transition-state theory on RPBE//r²SCAN+rVV10 gives the etch step (*N)2(*NH)Si(NH2) + H2O(g) → (*N)2(*NH)Si(OH) + NH3(g) (H2O replacing NH2) on a-Si3N4 (NH2 areal density = 4.3 nm⁻², NH areal density = 4.3 nm⁻²) (reaction site: Si, initial bonds to N: 1.71, 1.71, 1.81 and 1.85 Å, bond broken: 1.71 Å, cell area: 1.16 nm²) (remark: r2SCAN+rVV10 missed its lab check on barriers; its edge-sharing tetrahedra may be unusually reactive; one patch of a glass that a learned potential made; one site of one small amorphous model; other bonds change too; the surface is metastable, as it has a lower form) a common logarithm of the rate in s⁻¹ per empty site for crossing the barrier from the gas at 1 Torr and 25 °C of -21.0, a common logarithm of the rate in s⁻¹ per empty site for crossing the barrier from the gas at 1 Torr and 250 °C of -11.2 and a common logarithm of the rate in s⁻¹ per empty site for crossing the barrier from the gas at 1 Torr and 600 °C of -5.9.

r²SCAN+rVV10 predicts that an antiparallel-stacked HfSe2 bilayer (interlayer sliding, AbC AcB → AbC BaC) (P_⊥ = 1 GPa, sites bottom → top, anions uppercase) (remark: not checked against measurements) has a monolayer 2D elastic constant C11 of 78.9 N/m and a monolayer 2D elastic constant C12 of 14.5 N/m.

ωB97M-V//ωB97X-D3(BJ) predicts that the gas-phase dissociative electron attachment e⁻ + Si(OtBu) → Si + OtBu⁻ (remark: not checked against measurements) has a thermochemical threshold E_th(0 K) of 2.85 eV.

rev-vdW-DF2 predicts that NiI adsorbed on Ni(111) has a shortest Ni_ads–Ni_surf distance of 2.29 angstrom, a shortest adsorbate-to-substrate I–Ni bond distance of 2.60 angstrom and a Ni–I bond length in the adsorbate of 2.54 angstrom.

r²SCAN+rVV10 gives CHF3 adsorbed on α-cristobalite SiO2(101) with 4.9 Si-CH3 per nm² (coverage 0.61 per nm², intact) a surface deformation energy of 0.02 eV, an adsorbate preparation energy of 0.01 eV, an interaction energy of adsorbate and substrate frozen in their adsorbed geometries of -0.31 eV, a dispersion component of the adsorption energy from the nonlocal correlation functional of -0.15 eV, a ΔE_ZPE on adsorption of 0.02 eV and a maximum harmonic frequency of the adsorbate of 3142 1/cm.

transition-state theory on r²SCAN+rVV10 predicts that MoCl5 adsorbed on a full inhibitor layer of phenol (bound by phenol + OH* → C6H5O* + H2O; 3.6 per nm²) on a-Al2O3 with an OH site density of 7.2 sites/nm² (at a gas pressure of 10 Pa, in a 1.11 nm² simulation cell) (remark: not checked against measurements; one patch of a glass that a learned potential made; the slab has a lower form; with estimated vibrations) has a lg θ_eq for molecular adsorption at 400 °C, with no reactions considered of -8.4.

rev-vdW-DF2 predicts that the elementary step SiH3CH3* → CH3* + SiH3* on NiSi(111) with mixed Ni/Si termination (remark: not checked against measurements) has a reaction energy with each species adsorbed separately of -1.20 eV.

LAK on r²SCAN geometries gives an O atom (of a hydroxyl; neighbours Zn at 1.96 Å (which has 4 O), Zn at 1.99 Å (5 O), In at 2.21 Å (4 O); H at 0.979 Å; 0.98 Å from the defect) at interstitial H (charge -1; as a hydroxyl; nearest metals Zn at 2.4 Å, Zn at 2.6 Å, Zn at 2.6 Å, Ga at 2.7 Å and In at 2.7 Å) in amorphous oxide with a metal composition of In:Ga:Zn = 1:1:4 (remark: such values missed their lab check; a learned potential made the glass; the structure isn't a minimum in HSE06; it may ionize in a larger cell; metals trap two of the electrons, and in HSE06 such forms are almost never as stable as charge +1) an oxygen-17 quadrupolar coupling C_Q of -5.29 MHz and an EFG asymmetry parameter η of 0.07.

optB88-vdW//rev-vdW-DF2 gives the reaction SiH4* → SiH3* + H* on Co/Si-terminated CoSi(100) precovered with 20.5 Co per nm² (1.17 nm² cell) (remark: not checked against measurements; it may split as it lands; an adsorbed state may be short-lived) a reaction energy with each species adsorbed separately of -0.90 eV.

PBE0-D3(BJ)//ωB97X-D3(BJ) gives the gas-phase dissociation Sn(iPr)(NMe2)3 → Sn(NMe2)3 + iPr (remark: not checked against measurements) a ΔE_diss(0 K) of 2.15 eV.

r²SCAN+rVV10 predicts that polar orthorhombic (Pca21) ZrO2 with In on 6.25% of the cation sites and compensating vacancies on 1.56% of the O sites ((111) film at -2% biaxial strain, one quasi-random Zr30In2O63 cell) (remark: not checked against measurements) has an a of 5.230 angstrom, a b-axis lattice constant of 5.035 angstrom and a unit-cell dimension along the c axis of 5.069 angstrom.

ωB97X-D3(BJ) gives the exchange reaction WF6(g) + Al(C2H5)3(g) → W(C2H5)F5(g) + Al(C2H5)2F(g) a Δ_rS(298 K, 1 bar) of 29.6 J/(mol K) and a zero-point energy correction to the reaction enthalpy of 2.4 kJ/mol.